Simulation summary

SrGeOS2 (P212121) was studied in r2SCAN (remark: without LO-TO splitting), where its maximum zone-center phonon frequency (no LO-TO splitting) equals 821 cm⁻¹.
NbVO5 (P4/nmm, tetragonal) was studied in r2SCAN (remark: has imaginary modes; without LO-TO splitting), where its maximum zone-center phonon frequency (no LO-TO splitting) equals 992 cm⁻¹.
CrB6H16 (P-1, triclinic) was studied in r²SCAN+rVV10 (remark: without LO-TO splitting), where its maximum zone-center phonon frequency (no LO-TO splitting) equals 2632 cm⁻¹.
AgCu(BF4)2 (P-3m1, trigonal) was studied in r2SCAN (remark: has imaginary modes; without LO-TO splitting), where its maximum zone-center phonon frequency (no LO-TO splitting) equals 1127 cm⁻¹.
BaSm2S4 (Pnma, orthorhombic) was studied in r²SCAN+rVV10 (remark: without LO-TO splitting), where its maximum zone-center phonon frequency (no LO-TO splitting) equals 325 cm⁻¹.
Within r2SCAN, AgMg2GaS4 (I-42m, tetragonal) (remark: without LO-TO splitting) is found to have a maximum zone-center phonon frequency (no LO-TO splitting) of 356 cm⁻¹.
Within r²SCAN+rVV10, Pb4SeBr6 (Imm2, orthorhombic) (remark: has imaginary modes; without LO-TO splitting) is found to have a maximum zone-center phonon frequency (no LO-TO splitting) of 190 cm⁻¹.
Ba4TeSe2S (Imma, orthorhombic) was studied in r²SCAN+rVV10 (remark: without LO-TO splitting), where its maximum zone-center phonon frequency (no LO-TO splitting) equals 173 cm⁻¹.